First-principles data

## NiAl3 [R-3m, No. 166], +1.5% biaxial strain in the (0001) plane
CHGNet 0.3.0 (machine-learned potential) results
volume per atom: 14.5 A^3/atom

## WO3 [Cmcm, No. 63], +1.5% shear strain between [001] and [100]
DFT-r2SCAN results
remark: doubtful
reciprocal of the direction-averaged inverse hole effective mass: 1.573 m_e

## GeSi2N4 [Pm, No. 6], -1.6% biaxial strain in the (100) plane
DFT-r2SCAN results
calculated bandgap energy: 4.11 eV

## PdAu2Cu3Sn2 [Pm, No. 6]
DFT-PBE results
calculated bandgap energy: 0.00 eV

## In3GaSe4 [Pm]
r2SCAN+D4 results
conduction-band effective mass: 0.11 m_e

## ThIn4C4 [I4/m, No. 87]
DFT-PBEsol results
G_Hill: 54.80 GPa
Young's modulus (Voigt–Reuss–Hill average): 143.7 GPa
elastic stiffness constant C11: 205.4 GPa
elastic stiffness constant C12: 104.0 GPa
elastic stiffness constant C13: 56.59 GPa

## Ga2PAs [P3m1, No. 156]
DFT (LDA) results
bulk elastic modulus: 82 GPa

## HfPtSe2Te2, 2D sheet
DFT (LDA) results
remark: doubtful
work function Φ: 4.89 eV

## CdSnO2 [P4mm, No. 99]
PBE+D3(BJ) results
a-axis lattice constant: 3.967 angstrom
unit-cell parameter c: 4.326 angstrom
ρ: 6.418 g/cm3
mean nearest-neighbour distance: 2.221 angstrom

## Sc5In2N7 [I4/mmm, No. 139], +1% biaxial strain in the (110) plane
MACE-MPA-0 (machine-learned potential) results
E(ε) − E(0): 2.611 meV/atom
average in-plane normal stress (+ tensile, − compressive): 3.417 GPa

## SnZr2CGe2 [P3m1, No. 156]
vdW-DF2 results
electronic DOS in a window of about ±0.4 eV centered on the Fermi energy: 0.508 states/eV per atom

## L11 NiCu [R-3m], +2% biaxial strain in the (0001) plane
PET-OMat-S (machine-learned potential) results
volume per atom: 11.5 A^3/atom